formula & symmetry & case & theory & remark & result \\
\hline
GaSH & P1, #1 & - & HSE06+D3(BJ) & - & computed largest energy gap near the Fermi level 3.125 eV; computed electronic gap between occupied and empty levels 3.125 eV \\
TaSe2 & P-6m2 & Y substituting for Ta (site 3 of 3), 6.25% Y & r2SCAN & doubtful: the cells may differ in a second way, such as a distortion that only some of them made, so their differences needn't come from the stated change & electronic DOS in a window of about ±0.4 eV centered on the Fermi energy 0.521 states/eV per atom \\